Simulation summary

PBEsol gives cubic LaAu$_4$Pd (F-43m, #216) (remark: without LO-TO splitting) a top optical phonon of 226 cm⁻¹.

PET-OMat-S (machine-learned potential) gives orthorhombic CoBiS (Pmn2$_1$, #31) (remark: without LO-TO splitting) a top optical phonon of 318 cm⁻¹.

optB86b-vdW predicts that tetragonal VCu (P4/mmm, #123) (at the lattice parameters of VPt) (remark: without LO-TO splitting) has a top optical phonon of 216 cm⁻¹.

rVV10 predicts that monoclinic Ga$_2$Sb$_2$Te$_5$Se (Cm, #8) (at the lattice parameters of Ga$_2$Al$_2$Te$_5$Se) (remark: without LO-TO splitting) has a top optical phonon of 241 cm⁻¹.